Computed values

formula & case & method & remark & maximum decelerating force on the outgoing fragment [eV/Å] & rise of the departing fragment at the peak restoring force [Å] \\
\hline
reconstructed bare monoclinic HfO2(001) with O then replaced by S at 0.9 per nm² & recoil ejection of Hf from the surface, kick along the outward normal to the Hf atom, which has 5 Hf-O and 1 Hf-S bonds to the surface and lies 0.88 Å below the highest atom, 1.06 nm² cell at 0 K, one trajectory after a recoil of 15.38 eV, the departing fragment being the kicked atoms with any ligands that hung on them, less any that have broken away & r2SCAN molecular dynamics & may be off, as the trajectory didn't conserve energy well & 7.16 & 2.58 \\